Ca3ScMg4 (P4/mmm)
functional: DFT (r2SCAN)
unscreened Drude ħω_p: 4.55 eV
minimum unscreened plasma energy over polarizations: 4.29 eV
lowest plasmon energy: 10.14 eV
localized surface plasmon resonance quality factor −ε$_{1}$/ε$_{2}$ at 633 nm: 0.59
solar absorptance at zero transmittance: 34 %
visible light transmission (VLT) through a 10 nm film: 41 %

orthorhombic La$_{6}$Mg$_{5}$Ag (Cmmm)
functional: DFT (r2SCAN)
unscreened Drude ħω_p: 2.76 eV
minimum unscreened plasma energy over polarizations: 2.67 eV
lowest plasmon energy: 4.88 eV
transparency bandwidth above the plasmon resonance: 0.00 eV
localized surface plasmon resonance quality factor −ε$_{1}$/ε$_{2}$ at 633 nm: 0.53
solar absorptance at zero transmittance: 39 %

tetragonal LaIn$_{2}$Ge (P4mm)
functional: DFT (r2SCAN)
unscreened Drude ħω_p: 3.69 eV
minimum unscreened plasma energy over polarizations: 2.35 eV
lowest plasmon energy: 12.29 eV
solar absorptance at zero transmittance: 44 %
visible light transmission (VLT) through a 10 nm film: 17 %
spectral extent of optical hyperbolicity: 0.00 eV

rhombohedral NbNi$_{4}$Zn$_{3}$ (R$\bar{3}$m)
functional: DFT (r2SCAN)
unscreened Drude ħω_p: 3.72 eV
lowest plasmon energy: 15.19 eV
solar absorptance at zero transmittance: 41 %
visible light transmission (VLT) through a 10 nm film: 15 %
spectral extent of optical hyperbolicity: 0.00 eV
⟨ε$_{2}$^inter⟩ (800–2500 nm): 34

tetragonal CaCu$_{4}$Si$_{2}$ (I4/mcm)
functional: DFT (r2SCAN)
unscreened Drude ħω_p: 5.26 eV
minimum unscreened plasma energy over polarizations: 5.06 eV
lowest plasmon energy: 15.27 eV
solar absorptance at zero transmittance: 45 %
visible light transmission (VLT) through a 10 nm film: 34 %
spectral extent of optical hyperbolicity: 0.00 eV

hexagonal GdRu$_{2}$ (P6$_{3}$/mmc)
functional: DFT (r2SCAN)
unscreened Drude ħω_p: 4.03 eV
minimum unscreened plasma energy over polarizations: 3.74 eV
lowest plasmon energy: 10.45 eV
localized surface plasmon resonance quality factor −ε$_{1}$/ε$_{2}$ at 633 nm: 0.10
solar absorptance at zero transmittance: 35 %
visible light transmission (VLT) through a 10 nm film: 14 %

tetragonal ScRh$_{5}$Al$_{4}$ (P4/mmm)
functional: DFT (r2SCAN)
unscreened Drude ħω_p: 3.95 eV
minimum unscreened plasma energy over polarizations: 3.72 eV
lowest plasmon energy: 19.06 eV
solar absorptance at zero transmittance: 47 %
visible light transmission (VLT) through a 10 nm film: 32 %
spectral extent of optical hyperbolicity: 0.00 eV

trigonal Ni$_{3}$AlSi$_{2}$ (P$\bar{3}$m1)
functional: DFT (r2SCAN)
unscreened Drude ħω_p: 6.21 eV
minimum unscreened plasma energy over polarizations: 5.85 eV
lowest plasmon energy: 20.65 eV
localized surface plasmon resonance quality factor −ε$_{1}$/ε$_{2}$ at 633 nm: 0.14
solar absorptance at zero transmittance: 40 %
visible light transmission (VLT) through a 10 nm film: 25 %

LaV2Al20 (Fd-3m)
functional: DFT (r2SCAN)
unscreened Drude ħω_p: 2.85 eV
lowest plasmon energy: 15.93 eV
localized surface plasmon resonance quality factor −ε$_{1}$/ε$_{2}$ at 633 nm: 0.55
solar absorptance at zero transmittance: 28 %
visible light transmission (VLT) through a 10 nm film: 16 %
⟨ε$_{2}$^inter⟩ (800–2500 nm): 93

tetragonal Ta$_{3}$S$_{2}$ (I4/mmm)
functional: r²SCAN+rVV10
unscreened Drude ħω_p: 4.69 eV
minimum unscreened plasma energy over polarizations: 1.99 eV
lowest plasmon energy: 22.78 eV
localized surface plasmon resonance quality factor −ε$_{1}$/ε$_{2}$ at 633 nm: 0.30
solar absorptance at zero transmittance: 41 %
visible light transmission (VLT) through a 10 nm film: 31 %

cubic ScHfRhIr (F$\bar{4}$3m)
functional: DFT (r2SCAN)
unscreened Drude ħω_p: 5.60 eV
lowest plasmon energy: 12.67 eV
localized surface plasmon resonance quality factor −ε$_{1}$/ε$_{2}$ at 633 nm: 0.29
solar absorptance at zero transmittance: 42 %
visible light transmission (VLT) through a 10 nm film: 46 %
⟨ε$_{2}$^inter⟩ (800–2500 nm): 30

tetragonal Sr$_{2}$Pd$_{4}$AuSb$_{3}$ (P$\bar{4}$m2)
functional: DFT (r2SCAN)
unscreened Drude ħω_p: 4.37 eV
minimum unscreened plasma energy over polarizations: 3.45 eV
lowest plasmon energy: 12.37 eV
localized surface plasmon resonance quality factor −ε$_{1}$/ε$_{2}$ at 633 nm: 0.42
solar absorptance at zero transmittance: 44 %
visible light transmission (VLT) through a 10 nm film: 44 %

orthorhombic Hf$_{3}$PtC (Cmcm)
functional: DFT (r2SCAN)
unscreened Drude ħω_p: 2.97 eV
minimum unscreened plasma energy over polarizations: 1.73 eV
lowest plasmon energy: 16.15 eV
localized surface plasmon resonance quality factor −ε$_{1}$/ε$_{2}$ at 633 nm: 0.12
solar absorptance at zero transmittance: 45 %
visible light transmission (VLT) through a 10 nm film: 28 %

tetragonal Nb$_{5}$Te$_{4}$ (I4/m)
functional: DFT (r2SCAN)
unscreened Drude ħω_p: 2.79 eV
minimum unscreened plasma energy over polarizations: 2.55 eV
lowest plasmon energy: 19.86 eV
solar absorptance at zero transmittance: 47 %
visible light transmission (VLT) through a 10 nm film: 27 %
spectral extent of optical hyperbolicity: 0.00 eV

tetragonal Cu$_{5}$Zn$_{3}$ (P4/mmm)
functional: DFT (r2SCAN)
unscreened Drude ħω_p: 9.00 eV
minimum unscreened plasma energy over polarizations: 8.29 eV
lowest plasmon energy: 13.36 eV
localized surface plasmon resonance quality factor −ε$_{1}$/ε$_{2}$ at 633 nm: 10
solar absorptance at zero transmittance: 14 %
visible light transmission (VLT) through a 10 nm film: 60 %

monoclinic Ta$_{2}$V$_{3}$C$_{4}$ (C2/m)
functional: DFT (r2SCAN)
unscreened Drude ħω_p: 3.90 eV
minimum unscreened plasma energy over polarizations: 3.51 eV
solar absorptance at zero transmittance: 43 %
visible light transmission (VLT) through a 10 nm film: 25 %
⟨ε$_{2}$^inter⟩ (800–2500 nm): 42

Y3NiGa2Al3 (P-62m)
functional: DFT (r2SCAN)
unscreened Drude ħω_p: 2.62 eV
minimum unscreened plasma energy over polarizations: 2.34 eV
lowest plasmon energy: 14.43 eV
solar absorptance at zero transmittance: 46 %
visible light transmission (VLT) through a 10 nm film: 23 %
spectral extent of optical hyperbolicity: 0.00 eV

hexagonal Ti$_{4}$InC$_{2}$Sb (P$\bar{6}$m2)
functional: DFT (r2SCAN)
unscreened Drude ħω_p: 3.85 eV
minimum unscreened plasma energy over polarizations: 1.90 eV
lowest plasmon energy: 16.10 eV
localized surface plasmon resonance quality factor −ε$_{1}$/ε$_{2}$ at 633 nm: 0.16
solar absorptance at zero transmittance: 44 %
visible light transmission (VLT) through a 10 nm film: 30 %

SrCaAu2Al2 (P-3m1)
functional: DFT (r2SCAN)
unscreened Drude ħω_p: 4.98 eV
minimum unscreened plasma energy over polarizations: 2.99 eV
lowest plasmon energy: 3.45 eV
transparency bandwidth above the plasmon resonance: 0.00 eV
localized surface plasmon resonance quality factor −ε$_{1}$/ε$_{2}$ at 633 nm: 1.1
solar absorptance at zero transmittance: 33 %

PdS2 (Pnnm)
functional: DFT (r2SCAN)
unscreened Drude ħω_p: 4.44 eV
minimum unscreened plasma energy over polarizations: 4.04 eV
lowest plasmon energy: 3.99 eV
transparency bandwidth above the plasmon resonance: 0.00 eV
solar absorptance at zero transmittance: 45 %
visible light transmission (VLT) through a 10 nm film: 55 %

tetragonal LaY$_{2}$AlO (P4/mmm)
functional: DFT (r2SCAN)
unscreened Drude ħω_p: 3.96 eV
lowest plasmon energy: 8.80 eV
localized surface plasmon resonance quality factor −ε$_{1}$/ε$_{2}$ at 633 nm: 0.41
solar absorptance at zero transmittance: 44 %
visible light transmission (VLT) through a 10 nm film: 26 %
spectral extent of optical hyperbolicity: 0.00 eV

trigonal Ba$_{3}$Pd$_{4}$Bi$_{2}$As$_{2}$ (P$\bar{3}$m1)
functional: r²SCAN+rVV10
unscreened Drude ħω_p: 3.75 eV
minimum unscreened plasma energy over polarizations: 0.52 eV
lowest plasmon energy: 10.19 eV
solar absorptance at zero transmittance: 51 %
visible light transmission (VLT) through a 10 nm film: 40 %
spectral extent of optical hyperbolicity: 0.26 eV

orthorhombic LiSr$_{3}$Cd (Cmcm)
functional: DFT (r2SCAN)
unscreened Drude ħω_p: 3.16 eV
minimum unscreened plasma energy over polarizations: 2.81 eV
lowest plasmon energy: 6.14 eV
localized surface plasmon resonance quality factor −ε$_{1}$/ε$_{2}$ at 633 nm: 1.4
solar absorptance at zero transmittance: 35 %
visible light transmission (VLT) through a 10 nm film: 63 %

tetragonal FePtP (P4/nmm)
functional: DFT (r2SCAN)
unscreened Drude ħω_p: 2.27 eV
minimum unscreened plasma energy over polarizations: 1.23 eV
lowest plasmon energy: 22.40 eV
solar absorptance at zero transmittance: 49 %
visible light transmission (VLT) through a 10 nm film: 27 %
spectral extent of optical hyperbolicity: 0.00 eV

tetragonal SrPd$_{2}$GeSb (P4/nmm)
functional: DFT (r2SCAN)
unscreened Drude ħω_p: 5.01 eV
minimum unscreened plasma energy over polarizations: 3.99 eV
lowest plasmon energy: 12.72 eV
localized surface plasmon resonance quality factor −ε$_{1}$/ε$_{2}$ at 633 nm: 0.97
solar absorptance at zero transmittance: 35 %
visible light transmission (VLT) through a 10 nm film: 51 %

cubic MnCoNiZn (F$\bar{4}$3m)
functional: DFT (r2SCAN)
unscreened Drude ħω_p: 4.97 eV
lowest plasmon energy: 15.00 eV
localized surface plasmon resonance quality factor −ε$_{1}$/ε$_{2}$ at 633 nm: 0.07
solar absorptance at zero transmittance: 43 %
visible light transmission (VLT) through a 10 nm film: 21 %
⟨ε$_{2}$^inter⟩ (800–2500 nm): 22

SrPt3Ag2 (P6/mmm)
functional: DFT (r2SCAN)
unscreened Drude ħω_p: 4.41 eV
minimum unscreened plasma energy over polarizations: 4.11 eV
localized surface plasmon resonance quality factor −ε$_{1}$/ε$_{2}$ at 633 nm: 0.15
solar absorptance at zero transmittance: 40 %
visible light transmission (VLT) through a 10 nm film: 22 %
spectral extent of optical hyperbolicity: 0.00 eV

B2 RuAl (Pm$\bar{3}$m)
functional: DFT (r2SCAN)
unscreened Drude ħω_p: 8.02 eV
localized surface plasmon resonance quality factor −ε$_{1}$/ε$_{2}$ at 633 nm: 1.7
solar absorptance at zero transmittance: 30 %
visible light transmission (VLT) through a 10 nm film: 67 %
⟨ε$_{2}$^inter⟩ (800–2500 nm): 2.4

tetragonal Sr$_{2}$Pd$_{4}$AgSn$_{3}$ (P$\bar{4}$m2)
functional: DFT (r2SCAN)
unscreened Drude ħω_p: 4.82 eV
minimum unscreened plasma energy over polarizations: 3.70 eV
lowest plasmon energy: 11.41 eV
localized surface plasmon resonance quality factor −ε$_{1}$/ε$_{2}$ at 633 nm: 1.1
solar absorptance at zero transmittance: 34 %
visible light transmission (VLT) through a 10 nm film: 50 %

orthorhombic ScAg$_{5}$Zn$_{2}$ (Amm2)
functional: DFT (r2SCAN)
unscreened Drude ħω_p: 4.05 eV
lowest plasmon energy: 9.20 eV
localized surface plasmon resonance quality factor −ε$_{1}$/ε$_{2}$ at 633 nm: 0.58
solar absorptance at zero transmittance: 32 %
visible light transmission (VLT) through a 10 nm film: 29 %
spectral extent of optical hyperbolicity: 0.00 eV

cubic AgAu$_{4}$Bi (F$\bar{4}$3m)
functional: DFT (r2SCAN)
unscreened Drude ħω_p: 3.65 eV
lowest plasmon energy: 10.28 eV
localized surface plasmon resonance quality factor −ε$_{1}$/ε$_{2}$ at 633 nm: 0.13
solar absorptance at zero transmittance: 37 %
visible light transmission (VLT) through a 10 nm film: 28 %
⟨ε$_{2}$^inter⟩ (800–2500 nm): 56

trigonal La$_{2}$LuS$_{3}$ (P$\bar{3}$m1)
functional: DFT (r2SCAN)
unscreened Drude ħω_p: 5.26 eV
minimum unscreened plasma energy over polarizations: 5.10 eV
lowest plasmon energy: 12.46 eV
localized surface plasmon resonance quality factor −ε$_{1}$/ε$_{2}$ at 633 nm: 1.6
solar absorptance at zero transmittance: 33 %
visible light transmission (VLT) through a 10 nm film: 74 %